Computed values

Sc16O15 (space group R-3m), (10-14) facet, outermost layer Sc8O7, subsurface Sc8O8 and, on the other side, outermost layer Sc8O8, subsurface Sc8O7 / r2SCAN / mean E_surf 1.11 J m-2 / mean tensile surface stress averaged over in-plane directions 3.6 N/m
Cu2B2SeS3 (space group C2), fluorine replacing selenium / r2SCAN with HSE06 band edges / unpaired-spin count for q = +1 0.00 / unpaired-spin count for q = 0 1 / unpaired-spin count for q = -1 0.00 / unpaired-spin count for q = -2 1 / unpaired-spin count for q = -3 0.00
Mg5CdO6 (space group C2/m), Li on Cd's site / r2SCAN with HSE06 band edges (remark: further charges may be stable) / emission bandwidth at 300 K for electron capture by a center of charge 0 0.72 eV
ordered Mg0.2Zn0.8S (space group P3m1), gadolinium replacing zinc, 1b site (1/3, 2/3, 0.1) / r2SCAN with HSE06 band edges (remark: further charges may be stable; 4f levels left out) / E(+/0) - E_VBM 3.26 eV / E_CBM - E(+/0) 0.19 eV
Y3O4Br (space group Cmcm), chlorine replacing oxygen, on the 4c site with fractional coordinates (0, 0.57, 0.25) / r2SCAN with HSE06 band edges (remark: further charges may be stable) / unpaired-spin count for q = +1 0.00 / unpaired-spin count for q = 0 1 / unpaired-spin count for q = -1 0.00
Na3SbO3 (space group I-43m), sodium-on-antimony antisite defect / r2SCAN with HSE06 band edges (remark: further charges may be stable) / free-to-bound emission linewidth at 300 K (hole capture in charge state -2) 0.44 eV
PdSe2O5 (space group C2/c), sulfur replacing oxygen, 8f position, fractional coordinates 0.13, 0.23, 0.13, with the compound's decomposition products as reservoirs / r2SCAN+rVV10 with HSE06 band edges / defect formation energy of the 0 charge state for E_F at the valence band edge 3.35 eV
Ba3Bi2O7 (space group I4/mmm), (103) facet, outermost layer O, subsurface Ba and BiO / r2SCAN / workfunction 2.86 eV
ScCrN2 (space group R-3m), (10-14) facet, outermost layer ScCrN2, subsurface ScCrN2, from the bulk band edges / r2SCAN / IP 3.69 eV
brownmillerite-type Sr2In2O5, oxygen vacancy, 8c site at fractional coordinates (0.02, 0.74, 0.24), growth optimized for forming this defect / r2SCAN with HSE06 band edges / defect formation energy E^f for a mid-gap Fermi level -0.20 eV
alpha-BaZn2As2 (space group Pnma), (001) facet, outermost layer Ba, subsurface As, from the bulk band edges / HSE06 / IP 3.16 eV
calcium metagermanate garnet, calcium-on-germanium antisite defect, 4b site (0, 0.25, 0.62), under growth conditions most favorable to the defect / r2SCAN with HSE06 band edges (remark: further charges may be stable) / defect formation energy of the -1 charge state for E_F at the valence band edge 5.02 eV / defect formation energy of the -2 charge state for E_F at the valence band edge 6.72 eV
BiSiSe3 (space group R-3), (0001) surface, ending in 3 Se over Si / r2SCAN+rVV10 / outward relaxation of surface Se atoms relative to the slab center 0.01 Å
Ta3AlC2 MAX phase, Al_Ta + Ta_Al antisite pair, charge: 0 / r2SCAN / site-exchange energy for two neighboring atoms 3.31 eV
Pd3Ag2S (space group P4132), (111) surface, ending in S (out of Pd3S) over 3 Pd / r2SCAN / workfunction 5.29 eV
hafnium trisulfide (space group Cmcm), chlorine replacing sulfur, 4c site at fractional coordinates (0, 0.72, 0.25), growth optimized for forming this defect / r2SCAN+rVV10 with HSE06 band edges / defect formation energy E^f for a mid-gap Fermi level 0.80 eV